Calculated properties

[optB88-vdW] As2Ga3In3P3Sb (Cm) (remark: doubtful: it includes the strain energy of another functional's geometry): energy of formation = -0.18 eV per atom